First-principles data

Crystal; Case; Functional; Remark; Result
amorphous SiO₂ with 4.1×10¹⁴ OH/cm²; "reaction O-[C3H9Si]* + RuCpEt(CO)2 → O-Ru(C5H5)(CO)2* + [C3H9Si]Et (RuCpEt(CO)2 = dicarbonyl(cyclopentadienyl)(ethyl)ruthenium) at a full inhibitor layer of (dimethylamino)trimethylsilane (bound by SiMe3(NMe2) + H* → SiC3H9* + C2H7N; 2.8 per nm²), less one molecule per cell,, 10 Pa gas pressure, 1.45 nm² cell"; transition-state theory on optB88-vdW//r²SCAN+rVV10; "not checked against measurements; from a constrained structure, not a true saddle; one patch of a glass that a learned potential made; the final products' energy is unknown; the slab has a lower form; with estimated vibrations"; "log10 of the net turnover frequency in s⁻¹ at 150 °C, neglecting competing reactions -51.4; log10 of the net turnover frequency in s⁻¹ at 250 °C, neglecting competing reactions -41.8; log10 of the net turnover frequency in s⁻¹ at 350 °C, neglecting competing reactions -35.3"
amorphous Si3N4 with 4.3 NH2 and 4.3 NH per nm²; "reaction N-H* + RuCp2 → N-Ru(C5H5)* + CpH (RuCp2 = bis(cyclopentadienyl)ruthenium) at a full inhibitor layer of acetylacetone (enol) (bound by Hacac + NH2* → C5H7O2* + NH3; 3.4 per nm²), less one molecule per cell,, 1.16 nm² cell, gas at 10 Pa"; transition-state theory on ωB97M-V//r²SCAN+rVV10; "not checked against measurements; its edge-sharing tetrahedra may be unusually reactive; one patch of a glass that a learned potential made; the slab has a lower form; with estimated vibrations"; "log10 of the net turnover frequency in s⁻¹ at 150 °C, neglecting competing reactions -38.4; log10 of the net turnover frequency in s⁻¹ at 250 °C, neglecting competing reactions -31.2; log10 of the net turnover frequency in s⁻¹ at 350 °C, neglecting competing reactions -26.3"
(0001)-oriented Ru with a (2×2) superstructure of hcp-bound O (one O per four surface Ru atoms); reaction MoO2Cl2 → MoO2Cl* + Cl*, 10 Pa gas pressure, 1.01 nm² cell; transition-state theory on r²SCAN+rVV10; "this method missed its lab check on sticking probabilities; an upper limit; no saddle was found"; "log10 of the net turnover frequency in s⁻¹ at 150 °C, neglecting competing reactions 4.3; log10 of the net turnover frequency in s⁻¹ at 250 °C, neglecting competing reactions 4.2; log10 of the net turnover frequency in s⁻¹ at 350 °C, neglecting competing reactions 4.2; log10 of the net turnover frequency in s⁻¹ at 450 °C, neglecting competing reactions 4.1"